Calculated properties

ordered BaHf₀.₅Zr₀.₅O₃ (space group P4/mmm) by DD-RSH-CAM => computed direct gap Eg,dir 5.985 eV